We ran r2SCAN on Ba₄Ir₂O₉ (space group P6̄2m) and found that its E_form is -2.07 eV per atom.

When Cu₈Cd₄Sn₃RuTe₈Se₈ (space group Imm2) is calculated with r²SCAN+rVV10, the bulk modulus B is 59 GPa.

We ran a fit to the RPA's screening (on r²SCAN's bands) on MgZn₃Te₄ (space group I4̄2m) and found that its inverse screening radius is 1.14 Å⁻¹.

We ran DD-r²SCANH with spin-orbit coupling on ZnHfF6 (space group Fm-3m) and found that its minimum direct energy gap less the fundamental gap with the dielectric-dependent hybrid DD-r²SCANH is 0.58 eV.

We ran r2SCAN on the (110) surface of Hf5Hg3 (space group I4/mcm) and found that its specific surface energy is 1.62 J m⁻².

When KCaFe₄P₄ (space group P4/mmm) is calculated with r2SCAN, the V/N is 17.2 Å³ per atom.

We ran HSE06 on Bi₂Sn₂Te₅ (space group P3̄m1) and found that its calculated Eg is 0.70 eV.

When L10 PdZn is calculated with r²SCAN+rVV10, the calculated Eg is 0.00 eV.

We ran r2SCAN on Ni₅IrGa₂ (space group Pbam) and found that its shear modulus G is 80 GPa and its Young modulus is 214 GPa.

We ran r2SCAN on Rh₃Al₅ (space group Cmmm) and found that its rms electron velocity at the Fermi level is 5.76 10⁵ m/s, its plasma frequency along the a axis is 3.95 eV, its plasma frequency along the b axis is 5.38 eV and its c-axis plasma energy ħω_p is 4.55 eV.

We ran the study of a defect (r²SCAN, against HSE06's band edges) on a nickel interstitial in Zr₃TiO₈ (space group I4̄2m) and found that its formation energy of the defect with the Fermi level at mid-gap, under growth conditions that favour it is 1.29 eV and its energy to form the interstitial from its elemental reservoir at a mid-gap Fermi level is 1.29 eV.

When the (001) surface of YFe5B2 (space group Immm) (slab: large) is calculated with RPBE, the E_ads(O) from RPBE is -1.593 eV.

When a neutral vacancy on the indium sublattice in RbInH₂ (space group Cmcm) (In-rich regime) is calculated with r²SCAN+rVV10, the E_f is 1.67 eV.

We ran r2SCAN on a (102) slab of Cu₃AlSe₄ (space group I4̄2m) and found that its E_vac − EF is 5.66 eV.

When Y7ZrSi8O28 (space group P1) is calculated with r2SCAN, the bulk modulus B is 145 GPa.

We ran HSE06 on CaSnTeO₆ (space group P312) and found that its calculated lowest direct bandgap is 4.84 eV.